Simulation summary

With r2SCAN meta-GGA, we obtain for La2Ni4CuSn3 in P-4m2 a formation energy of -0.45 eV/atom.
Calculations on Ba2CoGa6Rh in R-3m, rhombohedral with r2SCAN meta-GGA yield a quadrupole coupling size (Co) of 23.6 MHz, a highest NQR line (Co) of 5.04 MHz, a field gradient Vzz (Rh) of 4.71 ×10²¹ V/m², a field gradient's asymmetry (Rh) of 0.03, a field gradient Vzz (Ga) of -11.5 ×10²¹ V/m² and a field gradient's asymmetry (Ga) of 0.23.